Simulation summary

1. *CH3CH(CH3)OH → *CH3CH(CH3)O + *H on CH2CHCH2*-precovered Mo(110), 2.7 CH2CHCH2* nm⁻², periodic surface cell of 1.12 square nanometres: rev-vdW-DF2 (remark: the barrier may be too high, as the path starts above the reactants' lowest state) O-H distance in the transition state (breaking bond) 1.17 Å, magnitude of the transition state's imaginary frequency (rigid slab) 954 cm-1, net Bader charge on the adsorbate in the transition state -0.39 e, zero-point correction to the forward barrier -0.18 eV
2. *CH3OH → *CH3O + *H on C2H5*-precovered Ru(10-15), 5.9 C2H5* nm⁻², periodic surface cell of 1.35 square nanometres: rev-vdW-DF2 (remark: the layer has a lower arrangement that the search missed; the search may have missed a lower arrangement of the layer) O-H distance in the transition state (breaking bond) 1.42 Å, magnitude of the transition state's imaginary frequency (rigid slab) 1074 cm-1, net Bader charge on the adsorbate in the transition state -0.38 e, zero-point correction to the forward barrier -0.22 eV
3. H loss from adsorbed CH3OH to give CH3O* and H* on Ir(211) after preadsorption of 1.6 C5H5 per nm², periodic surface cell of 1.82 square nanometres: rev-vdW-DF2 O-H distance in the transition state (breaking bond) 1.37 Å, magnitude of the transition state's imaginary frequency (rigid slab) 1065 cm-1, net Bader charge on the adsorbate in the transition state -0.20 e, zero-point correction to the forward barrier -0.20 eV